According to HSE06, Bi on Y's site in rhombohedral YOF in R-3m has a d_NN(Bi–O) at q = +2 of 2.01 Å, a Bi dopant offset from the lattice site at q = +2 of 0.14 Å, a d_NN(Bi–O) at q = +1 of 2.15 Å, a Bi dopant offset from the lattice site at q = +1 of 0.12 Å, a d_NN(Bi–O) at q = 0 of 2.19 Å and a Bi dopant offset from the lattice site at q = 0 of 0.09 Å.